DFT results

With HSE06, we obtain for Ba₂OsBiO₆ (R3̄, No. 148) (+1.5% uniaxial strain along [1-100]) (remark: not the ground state) a net moment of 0.3 μB/atom.
With PBEsol, we obtain for Mg₂InAl₃O₈ (R3̄m, No. 166) an energy of formation of -2.7 eV/atom.
Calculations on Zn₃Al₃Sb₂AsSe₃ (Cm, No. 8) with HSE06 yield a mean distance from As to its 4 nearest neighbours of 2.449 Å and a mean distance from Sb to its 4 nearest neighbours of 2.613 Å.
Calculations on Sc₂RhNi (P4/mmm, No. 123) with optB86b-vdW yield an energy of formation of -0.8 eV/atom.
With LDA, we obtain for Li4OCl2 (I4/mmm) a shear modulus (Hill average) of 31.87 GPa, a Young's modulus (Hill average) of 79.04 GPa, an elastic constant C11 of 97.08 GPa, an elastic constant C12 of 24.08 GPa and an elastic constant C13 of 31.67 GPa.
Calculations on Ti₃CoIr₂Al₆ (Cmmm, No. 65) (at 5 GPa) with PBEsol (remark: without LO-TO splitting) yield a top optical phonon of 393 cm-1.
With r2SCAN, we obtain for ordered Cd₀.₂₅Zn₀.₇₅S (Amm2, No. 38) (+0.8% biaxial strain in the (001) plane) (remark: without LO-TO splitting) a top optical phonon of 331 cm-1.
Calculations on Ba₂SrH₃O₃Br₃ (R3, No. 146) (+2% uniaxial strain along [11-20]) with PBEsol yield a lowest optical phonon at the zone centre (negative if imaginary) of 39.48 cm⁻¹, a mean electronic relative permittivity of 3.336 and a long-wavelength refractive index (mean over directions) of 1.827.